Calculations on the V_Ge defect in diamond-cubic germanium (at the measured lattice, charge -3, spin 1/2, about C1 symmetry, nucleus: Ge with 4 Ge at 2.45 to 2.48 Å, 7.53 Å from the atom with the most spin) with r2SCAN on HSE06 geometries (remark: probably depends on the cell's size; sensitive to the k-mesh; the isotropic part lacks core polarization) yield an isotropic ⁷³Ge hyperfine coupling a of -8.74 MHz and an axial ⁷³Ge hyperfine coupling b (A∥ = a + 2b) of -1.88 MHz.